Calculated properties

N on O's site in cubic Y2O3 [Ia-3] (charge +2, spin 1/2, about C1 symmetry, nucleus: Y with 5 O at 2.17 to 2.28 Å and 1 N at 2.55 Å, 2.55 Å from the atom with the most spin, mean of 2 alike) was studied in HSE06 (remark: the isotropic part lacks core polarization), where its isotropic hyperfine constant a of yttrium-89 equals -13.9 MHz and its anisotropic ⁸⁹Y hyperfine parameter b (A∥ = a + 2b) equals -2.91 MHz.